Calculated properties

When C₉H₁₁N₃O₂S (Cc) is calculated with r²SCAN+rVV10, the electrons per atom (filled shells, N 2p) is 3.4, the band centre from the valence band top (filled shells, N 2p) is -5.82 eV, the electrons per atom (filled shells, S 3p) is 4.4 and the band centre from the valence band top (filled shells, S 3p) is -1.52 eV.